DFT results

Ca3GeN (space group Pm-3m); PW91; bulk modulus: 57 GPa
perovskite-type LuRh3B; PET-OMAD-S (machine-learned potential); bulk modulus: 187 GPa